{"formula": "adsorbate-free Mo (110) facet", "case": "surface Mo atom (bonded to 10 Mo, and to Zn of the adsorbate; level with the adsorbate-free surface's top heavy atom; one of 3 alike) beside the adsorbed product of the step ZnEt2 → ZnEt* + Et*, θ = 0.89 nm⁻²", "xc": "PBEsol ΔSCF on r2SCAN+rVV10 geometries", "remark": "its lab check passed, but had no case like this; the product may have lower forms", "Fermi-referenced Mo 3d5/2 XPS binding energy calibrated to a single measured peak [eV]": 227.62, "molybdenum 3d5/2 core-electron binding energy shift (ΔCEBE) from the same level in the substrate [eV]": -0.27}